Simulation summary

Li₃Y₂InF₁₂ (space group I4₁/a) by r2SCAN → energy of formation -3.69 eV per atom
BiNi₂AlO₆ (space group Pnma) by r2SCAN+U+rVV10 → theoretical band gap 0.71 eV